Calculated properties

According to r²SCAN, MnNi5 (Cmmm) has an absorptive part of the interband relative permittivity at 0.5 eV of 57, an absorptive part of the interband relative permittivity at 0.75 eV of 44, an absorptive part of the interband relative permittivity at 1 eV of 39, an absorptive part of the interband relative permittivity at 1.25 eV of 35, an absorptive part of the interband relative permittivity at 1.5 eV of 29 and an absorptive part of the interband relative permittivity at 2 eV of 24.
At the r²SCAN level, trigonal Y2NiPt3In2 (P3m1, trigonal) shows an absorptive part of the interband relative permittivity at 3 eV of 9.2 and an absorptive part of the interband relative permittivity at 5 eV of 7.4.